Computed values

* double perovskite NaBa2IO6: DFT (PBEsol) degree of compensation of positive thermal expansion by NTE modes at T = 300 K, calculated with PBEsol 0.0 %
* NaTlSe2 (I4/mcm): DFT (PBEsol) degree of compensation of positive thermal expansion by NTE modes at T = 300 K, calculated with PBEsol 1 %